Computed values

Formula  Symmetry  System  Theory  Remark  Result
Y2Co5P2  P4/mmm  +3% biaxial strain in the (001) plane  DFT-PBEsol  -  magnetization M 0.06 Bohr magnetons per atom
orthorhombic MgHgTe$_2$  Pmn2$_1$  -  rev-vdW-DF2  doubtful: it includes the strain energy of another functional's geometry  formation enthalpy -0.47 eV atom⁻¹
triclinic CuAsN$_2$  P1  -  DFT-r2SCAN  -  DOS near E$_F$ (about ±0.4 eV) 0.431 states/eV per atom; total-energy difference E − E(ordered I$\bar{4}$2d) 184.0 meV per atom
trigonal SnPtS$_4$  P3m1  under biaxial strain of -2% in the (0001) plane  GW (G0W0@PBEsol)  -  calculated energy band gap 1.38 eV